crystal, case, theory, remark, Fermi-referenced Rh 3d5/2 XPS binding energy calibrated to a single measured peak [eV], Rh 3d5/2 binding energy shift relative to the substrate peak [eV]
clean Rh(111) surface, "surface Rh atom (bonded to 9 Rh, and to C of the adsorbate; 0.1 Å above the adsorbate-free surface's top heavy atom) beside intact adsorbed pyridine, 1.01 nm⁻² coverage", RPBE ΔSCF on r²SCAN+rVV10 geometries, "its lab check passed, but had no case like this", 306.83, -0.39